According to LAK on r²SCAN geometries, an O atom (bonded to 1 In, 1 Ga and 1 Zn; to 2 In, 1 Ga and 1 Zn without the defect; 3.93 Å from the defect) at interstitial H (charge +1; as a hydroxyl; nearest metals Zn at 2.4 Å, Zn at 2.5 Å, Zn at 2.7 Å, In at 3.1 Å and Ga at 3.4 Å) in reduced-density amorphous InGaZnO$_{4}$ (ρ = 5.53 g cm⁻³) (remark: such values missed their lab check; a learned potential made the glass; includes a lasting rearrangement of the glass) has a ¹⁷O NMR quadrupolar coupling parameter C_Q of -3.93 MHz.
According to HSE06 on r²SCAN geometries, an O atom (bonded to 2 In and 1 Ga at 1.87 to 2.09 Å) in amorphous In-Ga-Zn oxide (In:Ga:Zn = 4:2:3) (defect-free, quenched sample 4) (remark: such values missed their lab check; a learned potential made the glass) has a ¹⁷O NMR quadrupolar coupling parameter C_Q of 5.32 MHz.
According to HSE06 on r²SCAN geometries, an O atom (bonded to 1 In, 1 Ga and 1 Zn; 3.82 Å from the defect) at interstitial H (charge +1; as a hydroxyl; nearest metals In at 2.5 Å, Zn at 2.5 Å, In at 2.7 Å, In at 2.7 Å and Zn at 2.7 Å) in In-Ga-Zn oxide (amorphous, 1:1:2 metal atomic ratio) (remark: such values missed their lab check; a learned potential made the glass) has a ¹⁷O NMR quadrupolar coupling parameter C_Q of 5.56 MHz.
At the r²SCAN level, an O atom (bonded to 2 In and 2 Ga; 2.97 Å from the defect) at an O vacancy holding two H (charge 0; as two H on metals; the missing O was bonded to 1 In and 2 Ga; nearest metals Ga at 1.8 Å, In at 2.2 Å, Ga at 2.5 Å, Ga at 2.9 Å and Ga at 3.5 Å) in amorphous indium-gallium oxide (3:1 In:Ga) (remark: such values missed their lab check; a learned potential made the glass) shows a ¹⁷O NMR quadrupolar coupling parameter C_Q of 4.51 MHz and a quadrupole asymmetry parameter η of 0.57.
At the r²SCAN level, an O atom (bonded to 3 In and 1 Zn; 3.92 Å from the defect) at an O vacancy holding two H (charge 0; as two H on metals; the missing O was bonded to 2 In, 1 Ga and 1 Zn; nearest metals In at 2.1 Å, In at 2.1 Å, Ga at 2.3 Å, Zn at 2.8 Å and Ga at 3.3 Å) in amorphous In-Ga-Zn oxide (In:Ga:Zn = 3:1:2) (remark: such values missed their lab check; a learned potential made the glass; includes a lasting rearrangement of the glass) shows a ¹⁷O NMR quadrupolar coupling parameter C_Q of 1.57 MHz and a quadrupole asymmetry parameter η of 0.86.
According to r²SCAN, an O atom (bonded to 3 In and 1 Ga; 3.77 Å from the defect) at interstitial H (charge +1; as a hydroxyl; nearest metals Zn at 2.4 Å, In at 2.6 Å, Ga at 2.7 Å, In at 3.1 Å and In at 3.1 Å) in In-Ga-Zn oxide (amorphous, 3:1:1 metal atomic ratio) (remark: such values missed their lab check; a learned potential made the glass) has a ¹⁷O NMR quadrupolar coupling parameter C_Q of 2.72 MHz and a quadrupole asymmetry parameter η of 0.35.
At the r²SCAN level, an O atom (bonded to 1 Ga and 3 Zn; 3.26 Å from the defect) at an O vacancy (charge +2; the missing O was bonded to 1 In, 1 Ga and 1 Zn; nearest metals In at 2.3 Å, Zn at 2.5 Å, Ga at 2.7 Å, In at 3.4 Å and In at 3.5 Å) in amorphous In-Ga-Zn oxide (In:Ga:Zn = 1:1:4) (remark: such values missed their lab check; a learned potential made the glass) shows a ¹⁷O NMR quadrupolar coupling parameter C_Q of -2.29 MHz and a quadrupole asymmetry parameter η of 0.08.
According to HSE06 on r²SCAN geometries, an O atom (bonded to 1 Ga and 2 Zn; 2.76 Å from the defect) at an O vacancy holding one H (charge -1; as H on metal; the missing O was bonded to 2 Ga and 2 Zn; nearest metals Ga at 1.5 Å, Ga at 1.6 Å, Zn at 1.9 Å, Zn at 2.4 Å and Zn at 2.9 Å) in amorphous gallium-zinc oxide (1:1 Ga:Zn) (remark: such values missed their lab check; a learned potential made the glass; metals trap two of the electrons, and in HSE06 such forms are almost never as stable as charge +1) has a ¹⁷O NMR quadrupolar coupling parameter C_Q of 5.60 MHz.
According to HSE06 on r²SCAN geometries, an O atom (bonded to 4 In at 2.11 to 2.44 Å) in In-Ga-Zn oxide (amorphous, 10:1:1 metal atomic ratio) (quenched sample no. 3, free of defects) (remark: such values missed their lab check; a learned potential made the glass) has a ¹⁷O NMR quadrupolar coupling parameter C_Q of 2.35 MHz.
According to LAK on r²SCAN geometries, an O atom (bonded to 1 In and 2 Zn at 1.87 to 2.08 Å) in In-Ga-Zn oxide (amorphous, 2:1:2 metal atomic ratio) (quenched sample no. 4, free of defects) (remark: such values missed their lab check; a learned potential made the glass) has a ¹⁷O NMR quadrupolar coupling parameter C_Q of 3.95 MHz.
At the r²SCAN level, an O atom (bonded to 2 In and 1 Zn; 3.89 Å from the defect) at interstitial H (charge +1; as a hydroxyl; nearest metals In at 2.6 Å, Zn at 2.6 Å, In at 2.7 Å, In at 3.1 Å and In at 3.2 Å) in amorphous In-Zn oxide (In:Zn = 2:1) (remark: such values missed their lab check; a learned potential made the glass; includes a lasting rearrangement of the glass) shows a ¹⁷O NMR quadrupolar coupling parameter C_Q of 5.09 MHz and a quadrupole asymmetry parameter η of 0.63.
According to HSE06 on r²SCAN geometries, an O atom (bonded to 1 In, 2 Ga and 1 Zn; 2.84 Å from the defect) at interstitial H (charge -1; as H on metal; nearest metals Zn at 1.8 Å, In at 1.9 Å, Zn at 2.8 Å, Ga at 3.0 Å and Zn at 3.2 Å) in amorphous In-Ga-Zn oxide (In:Ga:Zn = 1:2:1) (remark: such values missed their lab check; a learned potential made the glass; usually not the lowest form at this charge; includes a lasting rearrangement of the glass; the sign means little, as η is near 1) has a ¹⁷O NMR quadrupolar coupling parameter C_Q of -2.21 MHz.